DFT results

With HISS, we obtain for the (100) surface of AuIn8 [I4/mmm] (14.7 Å film) a workfunction of 4.05 eV.
Calculations on the (10-10) surface of Nb2PdAl3 [P63/mmc] (thickness t = 4.5 Å) with mTASK yield a workfunction of 3.82 eV.
Calculations on the (010) surface of Ta2W2C3Si [C2/m] (thickness t = 4.6 Å) with hybrid DFT (HSE06) yield a workfunction of 4.53 eV.
With DFT (PBEsol), we obtain for the (0001) surface of Ni2InGa2 [P-3m1] (thickness t = 9.7 Å) a workfunction of 4.59 eV.
With DFT (PBEsol), we obtain for a (001)-cut slab of PdNi (roughly 9 Å in thickness, corresponding to a {311} face of the cubic parent) a workfunction of 4.99 eV.
Calculations on a (10-10)-cut slab of La3Pt2NiSn3 (about 13 Å thick, orientation given in the ordered crystal's axes, with lutetium in place of the outermost lanthanum) with rVV10 yield a workfunction of 3.98 eV.
Calculations on the (100) surface of HfPdGa2 [Pnma] (thickness t = 9.8 Å) with rev-vdW-DF2 yield a workfunction of 4.49 eV.
Calculations on the (11-20) surface of Zr2NiP2 [P63/mmc] (thickness t = 7.5 Å) with N12 yield a workfunction of 3.60 eV.
With r²SCAN+SOC, we obtain for the (010) surface of ordered Ta0.5Nb0.5Mo [Cmm2] (thickness t = 11.4 Å) a workfunction of 4.62 eV.
With HISS, we obtain for the (10-10) surface of Sr2LaAg6 [P6/mmm] (21.3 Å film) a workfunction of 3.13 eV.
Calculations on the (001) surface of Pd5Se4 [P21/c] (thickness t = 10.8 Å) with vdW-DF2 yield a workfunction of 5.50 eV.
With AM05, we obtain for the (110) surface of Co4PdNi [Amm2] (thickness t = 4.3 Å) a workfunction of 4.47 eV.